Computed values

hexagonal Sc3Al3Ge2Si (P-62m, no. 189) | DFT (PBEsol) | calculated density: 4.18 g/cc | electronic DOS g(E_F): 0.40 per eV per atom
tetragonal PdAg4Zn4In (P4mm, no. 99) | PBEsol, quasi-harmonic to first order | α_L (directional mean, 300 K, PBEsol): 21.8 ppm/°C | GGA-PBEsol mean Grüneisen coefficient at 300 K: 2.85 | thermal pressure coefficient αK_T at 300 K (PBEsol): 7.36 MPa/K
rhombohedral NaSn2As2 (R-3m, no. 166) | r2SCAN+rVV10 | middle principal plasma frequency normalised by the highest: 1
orthorhombic V2MoB4 (Immm, no. 71) | DFT (PBE) | spin polarization P of the electric current (P < 0 for minority spin): 0.0 %
InThTe (P4/nmm) | DFT (PBEsol) | calculated energy gap: 0.00 eV
rhombohedral Ti2B2N (R-3m, no. 166) | r2SCAN+rVV10 | ΔH_f: -1.42 eV atom⁻¹
orthorhombic TlScO2 (Pmmn, no. 59) | optB86b-vdW | calculated density: 7.10 g/cc | E_hull (compound itself excluded from the hull): 33 meV per atom
monoclinic OsP2O (P2_1/m, no. 11) | DFT (r2SCAN) | V/N: 14.6 A^3/atom
tetragonal Ba2ScHO3 (P4/nmm, no. 129) | r2SCAN+rVV10 | net magnetization: 0.00 μ_B/atom
hexagonal YCuSn (P6_3mc, no. 186) | DFT (r2SCAN) | electron-phonon resistivity at 300 K: 25.1 uOhm cm
monoclinic Cs2Zn10P3I13 (Cm, no. 8), temperature: 300 | r2SCAN+rVV10 | LTC in the direction of easiest heat flow at 300 K from the phonon Boltzmann equation at the r2SCAN level: 0.39 W/mK | κ_L (avg., isotopically pure, 300 K, r2SCAN-BTE): 0.37 W/mK | four-phonon (4ph) share of scattering among the phonons responsible for heat transport at 300 K from the Peierls–Boltzmann equation in r2SCAN: 20 % | mean free path above which phonons carry half of the heat at 300 K (Boltzmann transport, r²SCAN): 13.6 nm
CaRhP (Pnma) | DFT (r2SCAN) | rms electron velocity at the Fermi level: 3.80 10⁵ m/s
CaCu5-type LaCu5 (P6/mmm) | DFT (PBEsol) | coherence length ξ of the defect-free superconductor: 1174 nm | λ × mean-squared phonon energy: 84 meV² | λ_L (clean limit): 48 nm | Allen–Dynes logarithmic average frequency: 10.8 meV
tetragonal ReAl (P4/nmm, no. 129) | DFT (r2SCAN) | hyperbolic bandwidth: 0.00 eV | C*_ab: 4 | L* colour parameter: 75 | red–green coordinate a*: 1 | colour coordinate b*: -4 | solar-weighted absorptance of a planar surface: 53 %
monoclinic Na2ZnNi3O8 (C2/m, no. 12) | r2SCAN+U | ΔH_f: -1.15 eV atom⁻¹
Y2Au2Sn (P42/mnm) | PBEsol, at 300 K with vibrations | finite-temperature volume V at 300 K (DFT-PBEsol, vibrations included): 22.91 A^3/atom